{"formula": "YPt2Al", "sg": "R-3m", "xc": "SCAN", "calculated bandgap energy [eV]": 0.0}
{"formula": "CrGa2O4", "sg": "P-3m1", "xc": "HSE06", "calculated bandgap energy [eV]": 0.0}